First-principles data

According to r2SCAN, Sn5InCo3 [C2/m] has a ΔEf of 0.08 eV per atom.